DFT results

| compound | system | method | remark | result |
|---|---|---|---|---|
| non-crystalline InGaZnO4 formed by cooling at 270 kelvin per picosecond | Ga atom (neighbours O at 1.80, 1.82 and 1.83 Å; nearest metal Zn at 3.11 Å; 1.75 Å from the defect) with the most spin in its sphere at an O vacancy (charge +1; the missing O was bonded to 1 In, 1 Ga and 2 Zn; nearest metals Ga at 1.8 Å, Zn at 2.1 Å, In at 2.3 Å, Zn at 2.7 Å and Ga at 3.5 Å) | LAK on r2SCAN geometries | not checked against measurements; a learned potential made the glass; it may ionize in a larger cell; the isotropic part lacks core polarization; this form is never the stable one in HSE06 | ⁶⁹Ga isotropic HFC constant 1025 MHz; smallest-magnitude principal value of the ⁶⁹Ga hyperfine tensor 975 MHz; intermediate-magnitude ⁶⁹Ga A-tensor principal component 976 MHz; principal ⁶⁹Ga HFCC (largest in magnitude) 1126 MHz |
| the aqueous reaction HF + Ga(OH)2(AsH2)(H2O) → AsH3 + GaF(OH)2(H2O) | undissociated molecules at 1 mol/L in pure water, no explicit solvent | DLPNO-CCSD(T)/CBS//B3LYP-D4 plus ωB97M-V/SMD solvation | checked against only a few measurements; the continuum hydrates HF too weakly | reaction free energy at 25 °C -40.4 kJ mol⁻¹ |
| gaseous CuCl⁺ | doublet, cation of: copper monochloride | ωB97X-D3(BJ) | - | zero-point energy 0.020 eV; ω_harm 329 1/cm |
| wurtzite Al0.83Sc0.17N with Gd on 4.17% of the cation sites | stress-free, one quasi-random Al38Sc8Gd2N48 cell, single domain | r2SCAN | not checked against measurements | elastic stiffness coefficient c11 (Voigt notation) 328 GPa; elastic stiffness coefficient c12 (Voigt notation) 140 GPa; elastic stiffness coefficient c13 (Voigt notation) 122 GPa; elastic stiffness coefficient c33 (Voigt notation) 278 GPa; elastic stiffness coefficient c44 (Voigt notation) 100 GPa |
| ligand dissociation step on Ir(111) (SiHOC(CF3)(CHC(CF3)(O))* → hfac* + SiH*) | hfac: hexafluoroacetylacetonate | RPBE//rev-vdW-DF2 | not checked against measurements | reaction energy for separately adsorbed reactants and products 0.17 eV |
| Mg-doped polar orthorhombic ZrO2 (Pca2₁) with Mg on 3.12% of cation sites and charge-compensating vacancies on 1.56% of O sites | (111) layer biaxially strained by +3%, one Zr31MgO63 quasirandom cell, no configurational averaging | r2SCAN | not checked against measurements; the polar phase is strongly distorted | one third of the trace of the static dielectric tensor at fixed strain 33.1; ε_⊥ (static, normal to the film plane, fixed strain) 33.0; average high-frequency dielectric constant ε_∞ 4.92; ε_aa(0) at fixed strain, a being the long axis 22.1; ε_22^S (static) 36.2; static k value along the polar c axis at fixed strain 41.0 |
| t-phase Hf0.5Zr0.5O2 (P42/nmc) with 6.25% Eu (cation-site basis) and 1.56% compensating O vacancies (O-site basis) | zero pressure, one Hf15Zr15Eu2O63 SQS | HSE06 | the same calculation in r2SCAN+rVV10 missed its lab check; the tetragonal cell is distorted, and is tetragonal only on average | one third of the trace of the static dielectric tensor at fixed strain 37.0; lowest principal low-frequency permittivity at constant strain, electronic plus ionic 21.4; intermediate principal static dielectric constant at constant strain 41.6; largest principal static dielectric constant at fixed strain 48.1 |
| pristine (0001) facet of α-phase Al2O3 | surface Al atom (bonded to 3 O, and to N of the adsorbate; 0.3 Å above the adsorbate-free surface's top heavy atom; one of 3 alike) beside intact adsorbed Zr(NEtMe)4, at a coverage of 0.73/nm² | PBEsol ΔSCF on r2SCAN+rVV10 geometries | its lab check passed, but had no case like this | Al 2p3/2 chemical shift referenced to the substrate's own Al 2p3/2 line -0.59 eV |